Simulation summary

Crystal  Space group  Method  Valence-band hole effective mass within the ab plane [m_0]  Hole effective mass along [001] [m_0]
Ta₄Ca₅O₁₅  P3̄m1  DFT-r2SCAN  1.7  7.6